BaSrCdMoO6 (space group R-3), (0001) surface, against: GaAs
functional: band alignment (HSE06, as a correction to r2SCAN+rVV10)
remark: about 1.2 eV less on a face of like energy
electron injection barrier from GaAs at the most stable face (HSE06): 1.96 eV

hexagonal dysprosium trihydroxide (space group P6₃/m), (101̄0) facet, against: GaAs
functional: band alignment (HSE06, as a correction to r2SCAN+rVV10)
remark: 4f levels left out
electron injection barrier from GaAs at the most stable face (HSE06): 2.80 eV
HSE06 valence band offset (hole barrier) from GaAs at the most stable surface: 1.29 eV
minimum band offset relative to GaAs (HSE06): 1.29 eV

Cu₂LuO₄Y (space group R3̄m), (101̄4) facet, against: GaAs
functional: band alignment (HSE06, as a correction to r2SCAN+rVV10)
electron injection barrier from GaAs at the most stable face (HSE06): 2.49 eV
HSE06 valence band offset (hole barrier) from GaAs at the most stable surface: 0.05 eV
minimum band offset relative to GaAs (HSE06): 0.05 eV

DyLuCu2O4 (space group R-3m), (10-14) surface, against: GaAs
functional: band alignment (HSE06, as a correction to r2SCAN+rVV10)
remark: 4f levels left out
electron injection barrier from GaAs at the most stable face (HSE06): 2.43 eV
HSE06 valence band offset (hole barrier) from GaAs at the most stable surface: 0.07 eV
minimum band offset relative to GaAs (HSE06): 0.07 eV

2H-CuO₂Y, (101̄0) facet, against: GaAs
functional: band alignment (HSE06, as a correction to r2SCAN+rVV10)
electron injection barrier from GaAs at the most stable face (HSE06): 2.08 eV
HSE06 valence band offset (hole barrier) from GaAs at the most stable surface: 0.43 eV
minimum band offset relative to GaAs (HSE06): 0.43 eV

BaPb2O3 (space group P-3), (0001) surface, against: GaAs
functional: band alignment (HSE06, as a correction to r2SCAN+rVV10)
electron injection barrier from GaAs at the most stable face (HSE06): 1.95 eV
HSE06 valence band offset (hole barrier) from GaAs at the most stable surface: -0.45 eV
minimum band offset relative to GaAs (HSE06): -0.45 eV